- polar orthorhombic (Pca2_1) ZrO2, La on 6.25% of cation sites, Sc on 6.25% of cation sites, compensating O vacancies on 3.12% of O sites, stress-free, one quasi-random Zr28La2Sc2O62 cell, uniform polarization reversal with the polar and spacer layers swapping roles: r2SCAN+rVV10 (remark: not checked against measurements; a more distorted form of the stress-free polar phase is lower; includes an atom's hop to another site) ΔEsw (switching barrier) 21.7 meV per formula unit, energy offset of the reversed-polarization state from the starting state, without dopant migration -2.5 meV per formula unit, spontaneous polarization Ps (half the switched charge along c) 43.1 μC cm⁻²
- Hf(CH3O)4···CH3 pre-reaction complex for gas-phase abstraction leading to Hf(CH3O)3(HCHO) + CH4, doublet: PBE0-D3(BJ)//ωB97X-D3(BJ) (remark: not checked against measurements) ΔH(298 K) relative to separated reactants -7.5 kJ mol⁻¹
- aqueous oxidation of the Ge-Si bond of Ge(OH)-Si at a corner of a ten-atom cage cut from silicon and capped with H, as on a (111) face, with Si elsewhere (a cluster model of SiGe) by HO2⁻, 3 further explicit waters, etchant at 1 mol/L, multistep oxidation: PBE0-D3(BJ)/SMD//B3LYP-D4 (remark: this method missed its lab check; ωB97M-V's barriers for Ge and SiGe are far above those from measured etch rates) free energy of activation ΔG_act (25 °C, max. rise from reactants or any prior minimum) 29.0 kJ mol⁻¹, lg(k/s⁻¹) per bond from Eyring theory at 25 °C and c(etchant) = 1 mol/L 7.7
- Sb in R-3m, cleavage along the (01-12) plane, A7 structure, cut between atomic planes 2.92 Å apart: PBEsol on rescaled r2SCAN geometries (remark: not checked against measurements; may depend on the slab's thickness) work of cleavage into two relaxed (1×1) surfaces 0.720 J/m^2
- otherwise clean Ge(001)-2×1, strained by −1.5% in its plane, reaction SiH2Cl* → SiH2* + Cl* (decomposition of an adsorbed fragment; the group's Cl moves to a surface Ge atom that is three or more bonds from its site, and its Si atom bonds to a surface Ge atom that is two bonds from its site) at the two atoms of one dimer (Ge-SiH2Cl and Ge-Cl), 2.48 nm² cell: transition-state theory on r2SCAN+rVV10 (remark: this method missed its lab check on barriers; a state with two lone dangling bonds may have a lower, spin-polarized form; the reference surface relaxed to a lower form) log₁₀ of the first-order rate constant for barrier crossing at 300 °C, in s⁻¹ 2.4, log₁₀ of the first-order rate constant for barrier crossing at 400 °C, in s⁻¹ 3.9, log₁₀ of the first-order rate constant for barrier crossing at 500 °C, in s⁻¹ 5.0
- gas-phase reaction Hf(CH3O)(MeCp)2(CH3) + SiH(NH2)3 → HfH(MeCp)2(CH3) + Si(NH2)3(OCH3), second reactant: a molecular model of a hydride on nitride; surface modeled: silicon nitride: ωB97M-V//ωB97X-D3(BJ) (remark: not checked against measurements) enthalpy change from reactants to products at 298 K 28.0 kJ mol⁻¹, Gibbs free energy of reaction at 100 °C and 1 bar 23.0 kJ mol⁻¹, Gibbs free energy of reaction at 200 °C and 1 bar 21.7 kJ mol⁻¹, Gibbs free energy of reaction at 300 °C and 1 bar 20.4 kJ mol⁻¹, Gibbs free energy of reaction at 400 °C and 1 bar 19.0 kJ mol⁻¹
- Zn2SnO4 (P4122) with 12.5% of the Zn sites occupied by Ta (3.1×10²¹ cm⁻³), periodic array of neutral dopants, site beside 6 O, at the undoped r2SCAN lattice, site symmetry 1, no spin-orbit coupling: LAK on r2SCAN geometries (remark: not checked against measurements; its carriers are neither clearly free nor bound) net magnetisation per impurity atom 0.98 μB, local magnetization on Ta 0.67 μB, magnetic moment on the nearest neighbors of Ta 0.05 μB
- surface reaction NH2_ads + O_ads → NH_ads + OH_ads on Al-terminated NiAl(100): harmonic transition-state theory on rev-vdW-DF2 (remark: this method missed its lab check on barriers) log10 of the forward reaction rate per site in s⁻¹ at unit coverages and 200 °C 0.2, log10 of the forward reaction rate per site in s⁻¹ at unit coverages and 300 °C 2.4, log10 of the forward reaction rate per site in s⁻¹ at unit coverages and 400 °C 4.0, lg(k_rev/s⁻¹) at 300 °C, site-normalised, unit coverages 8.7
- trigonal YOF, Pb on the Y site (Pb(Y)): DFT-HSE06 Pb–O nearest-neighbour bond length for charge +1 2.07 Å, distance of the Pb atom from the lattice site, charge +1 0.12 Å, Pb–O nearest-neighbour bond length for charge -1 2.38 Å, distance of the Pb atom from the lattice site, charge -1 0.01 Å
- short-circuited Mo(110)/wurtzite Al0.67Sc0.33N(0001)/Mo(110) capacitor, 8 cation planes thick, ordered alloy with zigzag chains of the rarer cation, bcc Mo strained to fit the film, single domain, with Ga in place of all the outermost cations at its top interface, polarized away from the top interface: PBEsol on r2SCAN+rVV10 geometries (remark: the same calculation in HSE06 missed its lab check; an interface reacted) electron Schottky barrier height with polarization pointing away from the interface 0.44 eV, Schottky barrier for electrons ΦBn (P toward the contact) 1.23 eV, p-type SBH (polarization away from the interface) 2.52 eV, hole barrier Φh at the interface with positive bound polarization charge 1.73 eV
- O vacancy with added 2 H near the interface of SiO2 on the polar faces of 4H-SiC, 2.6 Å into the amorphous SiO2 from interface 1, the Si face, (0001), of 4H-SiC against SiO2: DFT-HSE06 (remark: one site in one model; not checked against measurements) ΔE_pass (molecular H2 reference, EF at 4H-SiC midgap, negative if exothermic) -0.42 eV
- acac* + O* → CH3C(O)CHC(CH2)O* + OH* on the Rh(100) surface, acac: acetylacetonate: harmonic transition-state theory on RPBE//rev-vdW-DF2 log10 of the forward reaction rate per site in s⁻¹ at unit coverages and 200 °C 3.4, log10 of the forward reaction rate per site in s⁻¹ at unit coverages and 300 °C 4.9, log10 of the forward reaction rate per site in s⁻¹ at unit coverages and 400 °C 6.0, lg(k_rev/s⁻¹) at 300 °C, site-normalised, unit coverages 4.6
- saddle point for N migration into the Al/Ir-terminated (110) surface of IrAl, the most weakly bound atom of an adsorbed layer of 5.9 N atoms/nm² (3 per cell), with the others left on the surface, between its most stable site up to 2.15 Å deep and that 2.15 to 4.3 Å deep: rev-vdW-DF2 (remark: the layer reconstructs the surface, and other reconstructions may be lower) N z-coordinate relative to the top atoms of the clean slab (positive towards vacuum) -3.89 Å, distance between N and the closest Al atom 1.84 Å, distance between N and the closest Ir atom 1.93 Å, r(N···N) to the closest other N in the layer 5.36 Å, Bader effective charge of N -1.66 e
- MFM capacitor at V = 0 (film: Pca21 HfO2 (111), both electrodes: Ru (0001)), 6 cation planes thick, hcp Ru strained to fit the film, abrupt single-domain model, polarization counted from cubic fluorite, with 1/2 F added for each outermost cation at its top interface, polarized away from the top interface, planes counted from the interface that the polarization points away from: r2SCAN+rVV10 (remark: not checked against measurements) polar cation–anion offset (out of plane, cation plane no. 1) 0.32 Å, polar cation–anion offset (out of plane, cation plane no. 2) 0.16 Å, polar cation–anion offset (out of plane, cation plane no. 3) 0.16 Å, polar cation–anion offset (out of plane, cation plane no. 4) 0.16 Å, polar cation–anion offset (out of plane, cation plane no. 5) 0.16 Å, polar cation–anion offset (out of plane, cation plane no. 6) 0.21 Å
- clean Ni(111), ordered monolayer of the amine C12H27N (R-NH2 → RNH2*, R = dodecyl), 4.81 molecules per nm², 1 per cell: r2SCAN+rVV10 on rev-vdW-DF2 geometries (remark: not checked against measurements) per-molecule reaction energy ΔEr (from the uncoated surface and gaseous reactant, ΔEr < 0 favorable) -1.81 eV, work function of the unfunctionalized surface 5.02 eV
- N_O near the a-HfO2/a-In3GaZn2O8 interface, 6.4 Å into the amorphous In3GaZn2O8 from interface 1, at a site bonded to 1 Ga + 2 In + 1 Zn: HISS (remark: one site in one model; a metastable level in HSE06; the glass itself may hold the carrier; the same calculation in HSE06 missed its lab check) Fermi level above the amorphous In3GaZn2O8 VBM at which charge states 0 and -1 have equal formation energy 2.39 eV
- metal–insulator–metal stack (P42/nmc ZrO2 (100) film, TaN (111) electrodes with Ta termination, short-circuited), 8 cation planes thick, clamped to the polar phase's lattice, pseudocubic indices, fourfold axis in the plane along the polar phase's long axis, rock-salt TaN strained to fit the film, abrupt single-domain model, at the wider of its two interfaces: r2SCAN+rVV10 (remark: not checked against measurements; an electrode reconstructed) film–electrode spacing, measured from the outermost cations to the first electrode plane 2.70 Å, Δz_buckling (first electrode layer) 0.15 Å, QTAIM charge per unit area on the closer half of the electrode 4.46 e/nm², average net Bader charge of the outermost O in the film -1.36 e, signed distance from the film's outermost cation plane to its outermost oxygen atom (outward positive) 1.54 Å
- InAl3P4 in P-43m, interstitial Mo (Mo(i)), an ordered alloy, with the pure elements as reservoirs: DFT-HSE06 (remark: a lower state may be missing; a hybrid suits this metal reservoir poorly; not checked against measurements) formation energy for EF in the middle of the band gap 2.96 eV, favored charge state for the Fermi level at the gap center 1 e, formation energy at the VBM for charge state +3 1.08 eV, formation energy at the VBM for charge state +2 1.13 eV, formation energy at the VBM for charge state +1 1.76 eV, formation energy at the VBM for charge state 0 3.03 eV
- Zn4SeS3 in P-43m, Cl on S's site, an ordered alloy: DFT-HSE06 (remark: a charge may not be stable; a further charge may be stable; this method missed its lab check) max. stable charge state q 1 e, lowest stable defect charge state -1 e
- anatase (TiO2), Al–N defect pair (Al(Ti)–N(O)), charge +1, spin 1/2, about Cs symmetry, nucleus: Ti with 6 O at 1.91 to 1.97 Å, 4.3 Å from the atom with the most spin, mean of 2 alike: r2SCAN on HSE06 geometries ⁴⁷Ti QCC 11.0 MHz, ∫(ρ↑ − ρ↓) dV over the atom's Voronoi cell 0.001 electrons
- amorphous In-Zn oxide (In:Zn = 1:3), O atom (bonded to 1 In and 3 Zn; 3.37 Å from the defect) at an O vacancy (charge +2; the missing O was bonded to 4 Zn; nearest metals Zn at 1.9 Å, Zn at 2.1 Å, Zn at 2.4 Å, Zn at 2.9 Å and Zn at 2.9 Å): HSE06 on r2SCAN geometries (remark: such values missed their lab check; a learned potential made the glass) ¹⁷O quadrupole coupling constant (C_Q) -2.99 MHz
- clean amorphous Al2O3 surface after O-to-S exchange at 2.7 sites per nm², 1.11 nm² cell: r2SCAN+rVV10 (remark: a rebuilt layer, which a real surface needn't reach; from a provisional projection; one patch of a glass that a learned potential made) initial-state average ICOHP of the back bonds to O left unbroken, for surface Al that gains 1 added S neighbours -5.65 eV, ICOHP_avg,after of retained Al–O back bonds for surface Al coordinated by 1 added S -5.54 eV
- amorphous In-Ga oxide (In:Ga = 2:1), O atom (neighbours In at 2.12 Å (which has 6 O), In at 2.15 Å (3 O), In at 2.19 Å (6 O); 3.67 Å from the defect) at an O vacancy (charge 0; the missing O was bonded to 4 In; nearest metals In at 1.8 Å, In at 2.1 Å, In at 2.3 Å, In at 2.7 Å and Ga at 3.7 Å): LAK with a full core hole on r2SCAN geometries (remark: such values missed their lab check; a learned potential made the glass) O K-edge XANES onset shift (same atom, with defect minus without) 0.06 eV, O K-edge absorption centroid shift relative to the same atom without the defect -0.07 eV
- shorted capacitor of wurtzite Al0.67Sc0.33N (0001) on Pt(111) and under Zr-ended ZrN(111), 8 cation planes thick, ordered alloy with zigzag chains of the rarer cation, fcc Pt and rock-salt ZrN strained to fit the film, abrupt single-domain model: TASK on r2SCAN+rVV10 geometries (remark: not checked against measurements) polarisation-induced change in mean electron barrier Δφn (both interfaces, up state minus down state) -0.59 eV